MACE-MPA-0 (machine-learned potential) predicts that TaV2Mn3 [P4/mmm] has a bulk modulus of 248 GPa.
PBEsol predicts that Se substituting for F in K3H2F [Immm] (1 in 5) has a net spin moment of the cell of 1 μB and a largest spin moment on one atom of 0.476 μB.